Calculated properties

| formula | symmetry | case | theory | remark | result | expt. |
|---|---|---|---|---|---|---|
| Cs$_2$MnI$_6$ | Fm$\bar{3}$m, No. 225 | - | optB86b-vdW | - | net spin moment 0.34 μB/atom | - |
| TiRuAl$_5$ | P4/mmm, No. 123 | - | r²SCAN | - | volume 16.0 Å^3/atom | - |
| Ti$_6$NbAl$_5$ | Cmmm, No. 65 | +2.4% isotropic strain within the (010) plane | PET-OMAD-S (machine-learned potential) | - | total energy per atom referenced to zero strain 12.30 meV per atom; average in-plane stress (tensile positive) 4.875 GPa | - |
| gamma-WO$_3$ | - | applied [010]–[001] shear of +3% | MACE-MPA-0 (machine-learned potential) | doubtful | total energy per atom referenced to zero strain 1.853 meV per atom; shear component of the stress tensor 1.529 GPa | - |
| Nb$_3$IrPdIn$_3$ | P$\bar{6}$, No. 174 | - | r²SCAN | - | average DOS within approximately ±0.2 eV of the Fermi level 0.672 states/eV per atom | - |
| Mn$_3$Co$_4$ | I4mm, No. 107 | - | r²SCAN | doubtful: two programs disagree under PBEsol | average DOS within approximately ±0.2 eV of the Fermi level 0.497 states/eV per atom; energy relative to the I4/mmm phase 53.42 meV per atom | - |
| Ba$_2$BiSb$_3$Se$_8$ | Cm, No. 8 | - | MACE-MPA-0+D3(BJ) (machine-learned potential) | - | lowest zone-center optical phonon frequency (negative if imaginary) -63.21 cm^-1 | - |
| InGa$_3$SbAs$_3$ | P1, No. 1 | - | PET-OMat-S (machine-learned potential) | without LO-TO splitting | ω$_{max}$(Γ) 239 cm^-1 | - |
| Sc$_6$TeO$_{12}$ | R$\bar{3}$, No. 148 | - | PBEsol | - | median ħω of optical transitions 7.934 eV | - |
| Ca$_8$Li$_6$AlCd | Cmmm, No. 65 | - | PBEsol | - | enthalpy of formation -0.08 eV atom⁻¹ | - |
| NiZn13 | C2/m | - | LDA | - | calculated E$_g$ 0.00 eV | - |
| C7H4BrNSe | P21 | - | rVV10 | - | volume 12.7 Å^3/atom | - |
| In$_2$Ga$_3$As$_5$ | Imm2, No. 44 | - | evGW0@r2SCAN | - | calculated E$_g$ 0.89 eV | Ga0.6In0.4As (alloy, F-43m): band gap = 0.9 eV (polycrystal, direct, n-type, extrapolated to 0 K, optical absorption) |
| MgCd$_2$Ni$_2$O$_5$ | Cm, No. 8 | - | HSE06 | - | net spin moment 0.20 μB/atom | - |
| VWMnGe | F$\bar{4}$3m, No. 216 | - | HSE06 | not the ground state; doubtful | calculated E$_g$ 0.00 eV | - |
| V$_2$Hf$_2$S$_5$Se$_3$ | Pm, No. 6 | - | rev-vdW-DF2 | - | enthalpy of formation -1.18 eV atom⁻¹ | - |